{"compound": "cubic Pd2HfIn", "space_group": "Fm-3m", "method": "r2SCAN+rVV10", "Wulff shape elongation": 1, "flatness of the Wulff construction": 1, "Wulff-shape surface energy Σγ_hkl A_hkl/ΣA_hkl [J m⁻²]": 1.816, "5 nm particle formation energy [eV atom⁻¹]": -0.499, "equilibrium morphology sphericity": 0.95}
{"compound": "Th4C3", "space_group": "R-3m", "method": "r2SCAN+D4", "Wulff shape elongation": 1, "flatness of the Wulff construction": 1.53, "area fraction of the dominant facet family in the Wulff shape [%]": 38, "Wulff-shape surface energy Σγ_hkl A_hkl/ΣA_hkl [J m⁻²]": 1.10, "5 nm particle formation energy [eV atom⁻¹]": -0.174}
{"compound": "In3Te2", "space_group": "R-3m", "method": "r2SCAN+rVV10", "Wulff shape elongation": 1, "flatness of the Wulff construction": 1.098, "area fraction of the dominant facet family in the Wulff shape [%]": 49, "Wulff-shape surface energy Σγ_hkl A_hkl/ΣA_hkl [J m⁻²]": 0.39, "5 nm particle formation energy [eV atom⁻¹]": -0.242, "equilibrium morphology sphericity": 0.93}
{"compound": "tetragonal MgCdSn2As4", "space_group": "I-4", "method": "r2SCAN+rVV10", "Wulff shape elongation": 1.03, "flatness of the Wulff construction": 1, "area fraction of the dominant facet family in the Wulff shape [%]": 34, "Wulff-shape surface energy Σγ_hkl A_hkl/ΣA_hkl [J m⁻²]": 0.76, "5 nm particle formation energy [eV atom⁻¹]": -0.127, "equilibrium morphology sphericity": 0.96}
{"compound": "Lu5Si4", "space_group": "P41212", "method": "r²SCAN", "Wulff shape elongation": 1, "flatness of the Wulff construction": 1.04, "area fraction of the dominant facet family in the Wulff shape [%]": 22, "Wulff-shape surface energy Σγ_hkl A_hkl/ΣA_hkl [J m⁻²]": 1.398, "5 nm particle formation energy [eV atom⁻¹]": -0.562, "equilibrium morphology sphericity": 0.97}
{"compound": "tetragonal Fe3Rh4Si", "space_group": "I4/mmm", "method": "r²SCAN", "Wulff shape elongation": 1, "flatness of the Wulff construction": 1.047, "Wulff-shape surface energy Σγ_hkl A_hkl/ΣA_hkl [J m⁻²]": 2.03, "5 nm particle formation energy [eV atom⁻¹]": -0.194, "equilibrium morphology sphericity": 0.94}
{"compound": "rhombohedral Ba3Au2", "space_group": "R-3", "method": "r2SCAN+rVV10", "Wulff shape elongation": 1.04, "flatness of the Wulff construction": 1, "area fraction of the dominant facet family in the Wulff shape [%]": 29, "Wulff-shape surface energy Σγ_hkl A_hkl/ΣA_hkl [J m⁻²]": 0.535, "5 nm particle formation energy [eV atom⁻¹]": -0.476, "equilibrium morphology sphericity": 0.97}
{"compound": "GeIrO4", "space_group": "Cmmm", "method": "r²SCAN", "Wulff shape elongation": 1.01, "flatness of the Wulff construction": 1.37, "area fraction of the dominant facet family in the Wulff shape [%]": 29, "Wulff-shape surface energy Σγ_hkl A_hkl/ΣA_hkl [J m⁻²]": 1.645, "5 nm particle formation energy [eV atom⁻¹]": -1.150}
{"compound": "triclinic SrCuO2(O2)", "space_group": "P-1", "method": "r2SCAN+U+rVV10", "Wulff shape elongation": 1.27, "flatness of the Wulff construction": 1.34, "area fraction of the dominant facet family in the Wulff shape [%]": 32, "Wulff-shape surface energy Σγ_hkl A_hkl/ΣA_hkl [J m⁻²]": 0.59, "5 nm particle formation energy [eV atom⁻¹]": -1.254, "equilibrium morphology sphericity": 0.83}
{"compound": "orthorhombic HfTaGe", "space_group": "Pnma", "method": "r2SCAN+rVV10", "Wulff shape elongation": 1, "flatness of the Wulff construction": 1.04, "area fraction of the dominant facet family in the Wulff shape [%]": 30, "Wulff-shape surface energy Σγ_hkl A_hkl/ΣA_hkl [J m⁻²]": 2.56, "5 nm particle formation energy [eV atom⁻¹]": -0.303, "equilibrium morphology sphericity": 0.95}
{"compound": "monoclinic wolframite-type CuWO4", "space_group": "P2/c", "method": "r²SCAN", "Wulff shape elongation": 1.15, "flatness of the Wulff construction": 1.14, "area fraction of the dominant facet family in the Wulff shape [%]": 39, "Wulff-shape surface energy Σγ_hkl A_hkl/ΣA_hkl [J m⁻²]": 0.714, "5 nm particle formation energy [eV atom⁻¹]": -1.719}
{"compound": "monoclinic Y2Mo2C3", "space_group": "C2/m", "method": "r²SCAN", "Wulff shape elongation": 1.2, "flatness of the Wulff construction": 1, "area fraction of the dominant facet family in the Wulff shape [%]": 54, "Wulff-shape surface energy Σγ_hkl A_hkl/ΣA_hkl [J m⁻²]": 1.79, "5 nm particle formation energy [eV atom⁻¹]": -0.218, "equilibrium morphology sphericity": 0.87}
{"compound": "tetragonal NbMnPd6", "space_group": "P4/mmm", "method": "r²SCAN", "Wulff shape elongation": 1, "flatness of the Wulff construction": 1.13, "Wulff-shape surface energy Σγ_hkl A_hkl/ΣA_hkl [J m⁻²]": 1.848, "5 nm particle formation energy [eV atom⁻¹]": -0.231, "equilibrium morphology sphericity": 0.95}
{"compound": "monoclinic AlMoO3", "space_group": "P2_1/m", "method": "r2SCAN+U", "Wulff shape elongation": 1.02, "flatness of the Wulff construction": 2.29, "area fraction of the dominant facet family in the Wulff shape [%]": 48, "Wulff-shape surface energy Σγ_hkl A_hkl/ΣA_hkl [J m⁻²]": 0.95, "5 nm particle formation energy [eV atom⁻¹]": -2.462}
{"compound": "orthorhombic BaPtGa3", "space_group": "Cmcm", "method": "r2SCAN+rVV10", "Wulff shape elongation": 1.02, "flatness of the Wulff construction": 1.042, "area fraction of the dominant facet family in the Wulff shape [%]": 31, "Wulff-shape surface energy Σγ_hkl A_hkl/ΣA_hkl [J m⁻²]": 1.02, "5 nm particle formation energy [eV atom⁻¹]": -0.550, "equilibrium morphology sphericity": 0.95}
{"compound": "Cs2RuO4", "space_group": "Pnma", "method": "r²SCAN", "Wulff shape elongation": 1.045, "flatness of the Wulff construction": 1.1, "Wulff-shape surface energy Σγ_hkl A_hkl/ΣA_hkl [J m⁻²]": 0.23, "5 nm particle formation energy [eV atom⁻¹]": -1.459}
{"compound": "rhombohedral Sc3Co7B2", "space_group": "R-3m", "method": "r²SCAN", "Wulff shape elongation": 1, "flatness of the Wulff construction": 1.01, "area fraction of the dominant facet family in the Wulff shape [%]": 22, "Wulff-shape surface energy Σγ_hkl A_hkl/ΣA_hkl [J m⁻²]": 2.327, "5 nm particle formation energy [eV atom⁻¹]": -0.127, "equilibrium morphology sphericity": 0.97}
{"compound": "orthorhombic Ca2SnO4", "space_group": "Pbam", "method": "r²SCAN", "Wulff shape elongation": 1.43, "flatness of the Wulff construction": 1.053, "area fraction of the dominant facet family in the Wulff shape [%]": 38, "Wulff-shape surface energy Σγ_hkl A_hkl/ΣA_hkl [J m⁻²]": 1.17, "5 nm particle formation energy [eV atom⁻¹]": -2.606, "equilibrium morphology sphericity": 0.90}
{"compound": "hexagonal Sc3Hf2Sb3", "space_group": "P6_3/mcm", "method": "r2SCAN+rVV10", "Wulff shape elongation": 1.04, "flatness of the Wulff construction": 1, "area fraction of the dominant facet family in the Wulff shape [%]": 45, "Wulff-shape surface energy Σγ_hkl A_hkl/ΣA_hkl [J m⁻²]": 1.45, "5 nm particle formation energy [eV atom⁻¹]": -0.589, "equilibrium morphology sphericity": 0.94}
{"compound": "monoclinic Mn5O8", "space_group": "C2/m", "method": "r2SCAN+U", "Wulff shape elongation": 1.011, "flatness of the Wulff construction": 1.33, "area fraction of the dominant facet family in the Wulff shape [%]": 30, "Wulff-shape surface energy Σγ_hkl A_hkl/ΣA_hkl [J m⁻²]": 1.04, "5 nm particle formation energy [eV atom⁻¹]": -1.888, "equilibrium morphology sphericity": 0.92}
{"compound": "orthorhombic Mg2HfIn3", "space_group": "Cmmm", "method": "r2SCAN+rVV10", "Wulff shape elongation": 1.11, "flatness of the Wulff construction": 1.129, "Wulff-shape surface energy Σγ_hkl A_hkl/ΣA_hkl [J m⁻²]": 1.03, "5 nm particle formation energy [eV atom⁻¹]": -0.019, "equilibrium morphology sphericity": 0.92}
{"compound": "hexagonal BiGaO2", "space_group": "P6_3/mmc", "method": "r²SCAN", "Wulff shape elongation": 1.42, "flatness of the Wulff construction": 1, "area fraction of the dominant facet family in the Wulff shape [%]": 53, "Wulff-shape surface energy Σγ_hkl A_hkl/ΣA_hkl [J m⁻²]": 0.35, "5 nm particle formation energy [eV atom⁻¹]": -1.333, "equilibrium morphology sphericity": 0.93}
{"compound": "monoclinic Sc2Ti2N3", "space_group": "C2/m", "method": "r²SCAN", "Wulff shape elongation": 1.18, "flatness of the Wulff construction": 1.012, "area fraction of the dominant facet family in the Wulff shape [%]": 69, "Wulff-shape surface energy Σγ_hkl A_hkl/ΣA_hkl [J m⁻²]": 1.64, "5 nm particle formation energy [eV atom⁻¹]": -1.650, "equilibrium morphology sphericity": 0.82}
{"compound": "hexagonal Sc2Fe3Al", "space_group": "P6_3/mmc", "method": "r²SCAN", "Wulff shape elongation": 1, "flatness of the Wulff construction": 1.04, "area fraction of the dominant facet family in the Wulff shape [%]": 30, "Wulff-shape surface energy Σγ_hkl A_hkl/ΣA_hkl [J m⁻²]": 1.874, "5 nm particle formation energy [eV atom⁻¹]": -0.038, "equilibrium morphology sphericity": 0.98}
{"compound": "SrCaYBiO6", "space_group": "P-1", "method": "r2SCAN+rVV10", "Wulff shape elongation": 1.04, "flatness of the Wulff construction": 1.05, "area fraction of the dominant facet family in the Wulff shape [%]": 15, "Wulff-shape surface energy Σγ_hkl A_hkl/ΣA_hkl [J m⁻²]": 1.36, "5 nm particle formation energy [eV atom⁻¹]": -2.574, "equilibrium morphology sphericity": 0.93}
{"compound": "monoclinic FeCoSi2", "space_group": "P2_1", "method": "r²SCAN", "Wulff shape elongation": 1.014, "flatness of the Wulff construction": 1.02, "Wulff-shape surface energy Σγ_hkl A_hkl/ΣA_hkl [J m⁻²]": 2.23, "5 nm particle formation energy [eV atom⁻¹]": -0.209, "equilibrium morphology sphericity": 0.95}
{"compound": "orthorhombic HfZr2N", "space_group": "Cmc2_1", "method": "r²SCAN", "Wulff shape elongation": 1.03, "flatness of the Wulff construction": 1.11, "area fraction of the dominant facet family in the Wulff shape [%]": 34.9, "Wulff-shape surface energy Σγ_hkl A_hkl/ΣA_hkl [J m⁻²]": 2.04, "5 nm particle formation energy [eV atom⁻¹]": -0.741, "equilibrium morphology sphericity": 0.95}
{"compound": "orthorhombic Ti3Si4", "space_group": "Cmcm", "method": "r²SCAN", "Wulff shape elongation": 1.05, "flatness of the Wulff construction": 1.13, "area fraction of the dominant facet family in the Wulff shape [%]": 28, "Wulff-shape surface energy Σγ_hkl A_hkl/ΣA_hkl [J m⁻²]": 1.378, "5 nm particle formation energy [eV atom⁻¹]": -0.422, "equilibrium morphology sphericity": 0.93}
{"compound": "orthorhombic Cu2SnSe2S", "space_group": "Cmc2_1", "method": "r2SCAN+rVV10", "Wulff shape elongation": 1.01, "flatness of the Wulff construction": 1.23, "area fraction of the dominant facet family in the Wulff shape [%]": 30, "Wulff-shape surface energy Σγ_hkl A_hkl/ΣA_hkl [J m⁻²]": 0.436, "5 nm particle formation energy [eV atom⁻¹]": -0.260, "equilibrium morphology sphericity": 0.89}
{"compound": "monoclinic Ni3Sn4", "space_group": "C2/m", "method": "r2SCAN+rVV10", "Wulff shape elongation": 1.02, "flatness of the Wulff construction": 1.132, "area fraction of the dominant facet family in the Wulff shape [%]": 22, "Wulff-shape surface energy Σγ_hkl A_hkl/ΣA_hkl [J m⁻²]": 1.28, "5 nm particle formation energy [eV atom⁻¹]": -0.038, "equilibrium morphology sphericity": 0.95}
{"compound": "orthorhombic Y7SbS5", "space_group": "Cmcm", "method": "r2SCAN+rVV10", "Wulff shape elongation": 1.12, "flatness of the Wulff construction": 1.04, "area fraction of the dominant facet family in the Wulff shape [%]": 48, "Wulff-shape surface energy Σγ_hkl A_hkl/ΣA_hkl [J m⁻²]": 1.01, "5 nm particle formation energy [eV atom⁻¹]": -1.811, "equilibrium morphology sphericity": 0.89}
{"compound": "hexagonal ScTe", "space_group": "P6_3/mmc", "method": "r²SCAN", "Wulff shape elongation": 1.25, "flatness of the Wulff construction": 1, "area fraction of the dominant facet family in the Wulff shape [%]": 51, "Wulff-shape surface energy Σγ_hkl A_hkl/ΣA_hkl [J m⁻²]": 0.61, "5 nm particle formation energy [eV atom⁻¹]": -1.197, "equilibrium morphology sphericity": 0.92}